Computed values

Compound  Symmetry  Functional  Mean distance from Ba to its 9 nearest neighbours [Å]  Mean distance from Sr to its 9 nearest neighbours [Å]
Ba3SrPb4  Cm  DFT-PBE  3.827  3.790